compound	space group	theory	result
La2CoZnSb	P4/mmm	r2SCAN+rVV10	absorptive part of the interband relative permittivity at 3 eV 17; absorptive part of the interband relative permittivity at 5 eV 8.1
MgHf3Fe8	R3m	DFT (r2SCAN)	principal EFG component Vzz at the Mg site 0.03 ×10²¹ V/m²